DFT results

At the DFT-PBEsol level, BAl<sub>2</sub>N<sub>2</sub>As (P3m1, No. 156) shows a calculated smallest direct gap of 0.427 eV.

At the DFT-r2SCAN level, SnAu<sub>2</sub>Sb (Fd-3m, No. 227) shows a calculated band gap of 0.00 eV.

According to DFT-r2SCAN, Mg4HgSe5 (I4/mmm) has an energy of formation of -1.16 eV/atom.

According to DFT-HSE06, In<sub>2</sub>Nb<sub>3</sub>Hf (P1, No. 1) ((001) plane strained biaxially by -2%) has a calculated band gap of 0.00 eV.

According to DFT-PBEsol, AgNCO (R3m, No. 160) has a volume of 14.8 Å³/atom.

At the SG4 level, V2TiZr2N5 (R3m) (+0.75% uniaxial strain along [0001]) shows a density of states within about 0.2 eV of the Fermi level of 0.497 states/eV per atom, an energy relative to the unstrained cell of 0.454 meV/atom and a uniaxial stress, positive in tension of 2.393 GPa.

At the optB88-vdW level, NbBiSn<sub>2</sub>O<sub>6</sub> (R3, No. 146) shows a mean electron mass of 1.19 m_e.

At the rev-vdW-DF2 level, Pb<sub>3</sub>Y<sub>4</sub>Si<sub>5</sub> (C2, No. 5) shows a density of states within about 0.4 eV of the Fermi level of 0.450 states/eV per atom.

According to DFT-PBEsol, LiK<sub>2</sub>P (Cmcm, No. 63) has a density of 1.730 g/cm³, a mean distance to the nearest neighbour of 2.846 Å, a lattice constant a of 9.789 Å, a lattice constant b of 7.861 Å, a lattice constant c of 5.793 Å and a mean distance from the P site to its 2 nearest neighbours of 2.406 Å.

At the BEEF-vdW level, ordered Li<sub>3</sub>As<sub>0.5</sub>Sb<sub>0.5</sub> (P-6m2, No. 187) (remark: without LO-TO splitting) shows a top optical phonon of 455 cm-1.

At the DFT-r2SCAN level, ordered Zn<sub>2.5</sub>Cd<sub>0.5</sub>BPO<sub>7</sub> (P1, No. 1) shows a longest distance from O to its first shell of neighbours of 1.556 Å.

According to DFT-r2SCAN, Mg<sub>2</sub>SiO<sub>4</sub> (dimagnesium silicate) (P-3m1, No. 164) ((0001) plane strained biaxially by -0.8%) has a hole mass (harmonic mean over directions) of 3.429 m_e, an energy relative to the unstrained cell of 1.284 meV/atom and a mean in-plane stress, positive in tension of -2.086 GPa.

At the WC level, inverse Heusler CoMn<sub>2</sub>Ge shows a density of states within about 0.2 eV of the Fermi level of 0.833 states/eV per atom, a mean Fermi velocity of 1.229 10⁵ m/s, a spin polarisation near the Fermi level of 97.97 % and a largest spin moment on one atom of 2.568 μB.

According to DFT-HSE06, Ti<sub>4</sub>VS<sub>6</sub>Se<sub>4</sub> (P3m1, No. 156) has a calculated band gap of 0.00 eV.

At the DFT (LDA) level, CrVTiN<sub>3</sub> (P3m1, No. 156) shows a volume of 8.5 Å³/atom.

At the DFT-r2SCAN level, DyCoAl2 (Cmcm) shows a density of states within about 0.2 eV of the Fermi level of 0.945 states/eV per atom, a spin polarisation near the Fermi level of -32.91 % and a largest spin moment on one atom of 4.884 μB.